DFT results

* ordered GaSe0.75S0.25 (P3m1), under +1.8% shear between [11-20] and [0001]: PBE+D3(BJ) mean electron mass 0.13 electron masses
* LaCuSTe (P21/c), +1.5% biaxial strain in the (010) plane: PBE+D3 mean electron mass 0.28 electron masses
* KLaS4Si (P2_1/m), +2.4% biaxial strain parallel to (001): DFT (r2SCAN) mean electron mass 1.50 electron masses
* MgO2Sn (P2_1/m), +1% strain applied along the [010] axis: revPBE+D3(BJ) mean electron mass 0.61 electron masses
* Si2GeO6 (C222): DFT-PBEsol mean electron mass 0.55 electron masses
* AlBa2O6Ta (P4/mmm): DFT-PBEsol (remark: doubtful) mean electron mass 0.41 electron masses
* Br6Cs3Y (Fm-3m): MS2 mean electron mass 0.43 electron masses
* Ge2SbScTe5 (P3m1), +0.5% strain applied along the [11-20] axis: PBE+D2 mean electron mass 0.42 electron masses
* CaCdMg2O4 (Cm): DFT-PBEsol mean electron mass 0.32 electron masses
* AlGaO3 (R3c): DFT-PBEsol mean electron mass 0.33 electron masses
* ordered Ge0.125Si0.875 (R3m), -2.25% equibiaxial strain in (0001), other strain components zero: GFN1-xTB (tight binding) mean electron mass 0.32 electron masses
* Be3Na2S4 (P-6m2), +2.4% equibiaxial strain in (0001), other strain components zero: DFT-PBE mean electron mass 0.61 electron masses
* hexagonal La2O3 (P-3m1): WC (remark: doubtful) mean electron mass 1.35 electron masses
* ordered CsCl0.6Br0.4 (Cmmm), +2% strain applied along the [010] axis: DFT-PBEsol mean electron mass 0.32 electron masses
* AlSi2NbO8 (I-4m2): DFT-PBEsol mean electron mass 1.47 electron masses
* ordered YGa0.5Al0.5O3 (P-6m2), fixed Sc2GaAlO6 cell: DFT-PBEsol mean electron mass 0.51 electron masses
* ScNbO4 (Cmmm): DFT-PBEsol mean electron mass 0.82 electron masses
* CsAlSeTe (Fmmm), +3% uniaxial strain along [010], other dimensions held: optB88-vdW mean electron mass 0.43 electron masses
* HfO6SiZr (P2), +3% strain applied along the [010] axis: DFT-PBEsol mean electron mass 0.63 electron masses
* ordered In0.25Ga0.75Te0.5Se0.5 (P3m1): DFT (r2SCAN) (remark: doubtful: the gap is so narrow that the bands may be inverted) mean electron mass 0.07 electron masses
* Cs4O6TeW (P3), under +2.25% shear between [1-100] and [11-20]: DFT (LDA) (remark: doubtful) mean electron mass 3.48 electron masses
* ordered In0.5Sc0.5N (P3m1), fixed InGaN2 cell: DFT-PBE mean electron mass 0.24 electron masses
* O2Zr (Pnma): revTPSS (remark: doubtful) mean electron mass 1.75 electron masses
* TiSiO4 (I-4): DFT-PBE (remark: doubtful) mean electron mass 3.86 electron masses